{"compound": "tetragonal PNbS₄", "space_group": "I4̄, #82", "system": "(001) plane strained biaxially by +1%", "method": "GGA-PBEsol", "cell parameter a [Å]": 5.644, "lattice parameter c [Å]": 9.361, "density ρ [g cm⁻³]": 2.808, "avg. NN distance rNN [Å]": 2.164, "smallest first-neighbour distance of phosphorus [Å]": 2.135, "maximum first-shell bond length around phosphorus [Å]": 2.135}